Calculated properties

1. bare Mo(110), surface Mo atom (bonded to 10 Mo, and to W of the adsorbate; level with the adsorbate-free surface's top heavy atom) beside the adsorbed product of the step WF5* → WF4* + F* (earlier: WF6 dissociates at its bond to F), coverage 0.89 per nm²: PBEsol ΔSCF on r²SCAN+rVV10 geometries (remark: its lab check passed, but had no case like this; the product may have lower forms) core-level Mo 3d5/2 binding energy (from the Fermi level, calibrated to one measured line) 227.57 eV, core-level Mo 3d5/2 binding-energy shift (relative to the substrate's own line) -0.32 eV